Within VASP (PBEsol), CuGaSe2:Li (N_Li = 10^18.8 cm⁻³, T_growth = 650 °C, anion share = 1, Cu share = 0.75) (remark: a lower limit) is found to have a log10 of the solubility per cm³ of 21.50.
Within HSE (33% exact exchange) defect and phase energies in mass action, ZnTe, doped with 10^20.5 cm⁻³ Li, grown at 1000 °C with anion share 1 is found to have a log10 of the solubility per cm³ of 20.47 and a supersaturation of 0.00419 eV.